DFT results

Formula  Symmetry  Theory  Formation energy [eV per atom]
YCF  C2/m  r2SCAN meta-GGA  -2.2
AlNdCaO4  Pnma  HSE06 hybrid DFT  -3.3
Zr2HfLi6N6  P-31m  r2SCAN meta-GGA  -1.3
YCa4O4N  I4/m  r2SCAN meta-GGA  -2.9
WBa2O5  Pnma  r2SCAN meta-GGA  -3.0
Sn3Ta2Ti4C4  R3m  r2SCAN meta-GGA  -0.7
IrRu7B16  Pmm2  r2SCAN meta-GGA  -0.3
AlCoTe3  R3m  r2SCAN+rVV10  -0.3
GaZnLiAs2  I2_12_12_1  r2SCAN+rVV10  -0.5
AgAsS2  P-1  r2SCAN+rVV10  -0.2
Au4Hf5  I4/mmm  r2SCAN meta-GGA  -0.5
NiNaSi2O6  C2/c  r2SCAN meta-GGA  -2.4